Simulation summary

crystal & symmetry & system & method & distance between the Ge-Ge neighbours that the load stretches most (at 0% shear strain) [Å] & distance between the Ge-Ge neighbours that the load stretches most (at 1.4% shear strain) [Å] & distance between the Ge-Ge neighbours that the load stretches most (at 3.5% shear strain) [Å] & distance between the Ge-Ge neighbours that the load stretches most (at 7% shear strain) [Å] & distance between the Ge-Ge neighbours that the load stretches most (at 10.5% shear strain) [Å] & distance between the Ge-Ge neighbours that the load stretches most (at 14% shear strain) [Å] \\
\hline
Ge & Fd-3m & periodically ordered alloy containing 1 B_Ge per 16 Ge lattice sites, electrically neutral F-43m cell of Ge15B, shear loading along [11-2] on (111), fully relaxed apart from the imposed shear & DFT (r2SCAN) & 2.478 & 2.482 & 2.489 & 2.503 & 2.519 & 2.538 \\